{"compound": "reaction MoO2(acac)2* → MoO2(CH3C(O)CC(CH3)O)(acac)* + H* on Mo(110) precovered with 5.7 CH3 per nm²", "system": "1.75 nm² cell, acac: acetylacetonate", "method": "rev-vdW-DF2", "C-H bond length in the transition state (breaking bond) [Å]": 1.56, "magnitude of the imaginary frequency at the transition state in the rigid-slab approximation [1/cm]": 1116, "transition-state net Bader charge of the adsorbate [e]": -2.96, "ΔZPE‡ (forward) [eV]": -0.16}
{"compound": "elementary step *(CH3)2NNH2 → *CH3N(CH2)NH2 + *H on Rh(111) in the presence of 1.9 adsorbed MeCp per nm²", "system": "surface cell area 1.57 nm²", "method": "rev-vdW-DF2", "C-H bond length in the transition state (breaking bond) [Å]": 1.55, "magnitude of the imaginary frequency at the transition state in the rigid-slab approximation [1/cm]": 916, "transition-state net Bader charge of the adsorbate [e]": 0.12, "ΔZPE‡ (forward) [eV]": -0.16}
{"compound": "reaction Ru(cymene)(chd)* → Ru(cyclo[CH2CHCHCHCHCH])(cymene)* + H* on Ru(10-15) precovered with 5.9 O per nm²", "system": "1.69 nm² cell, chd: 1,3-cyclohexadiene, cymene: p-cymene", "method": "rev-vdW-DF2", "remark": "the barrier may be far too high, as the path may not begin at the reactant's lowest pose; the layer rearranges into a higher form than its reference, and a lower one may exist; the search may have missed a lower arrangement of the layer", "C-H bond length in the transition state (breaking bond) [Å]": 1.47, "magnitude of the imaginary frequency at the transition state in the rigid-slab approximation [1/cm]": 730, "transition-state net Bader charge of the adsorbate [e]": 0.01, "ΔZPE‡ (forward) [eV]": -0.12}
{"compound": "CH2C(O)O* → CHC(O)O* + H* on Ir(100)", "method": "rev-vdW-DF2", "C-H bond length in the transition state (breaking bond) [Å]": 1.45, "magnitude of the imaginary frequency at the transition state in the rigid-slab approximation [1/cm]": 654, "transition-state net Bader charge of the adsorbate [e]": -0.68, "ΔZPE‡ (forward) [eV]": -0.14}
{"compound": "reaction CoCp(CO)2* → Co(cyclo[CCHCHCHCH])(CO)2* + H* on Si-terminated CoSi2(111) precovered with 2.0 (Cp) per nm²", "system": "surface cell area 1.49 nm²", "method": "rev-vdW-DF2", "remark": "the layer rearranges into a higher form than its reference, and a lower one may exist; the search may have missed a lower arrangement of the layer", "C-H bond length in the transition state (breaking bond) [Å]": 1.41, "magnitude of the imaginary frequency at the transition state in the rigid-slab approximation [1/cm]": 496, "transition-state net Bader charge of the adsorbate [e]": -0.63, "ΔZPE‡ (forward) [eV]": -0.16}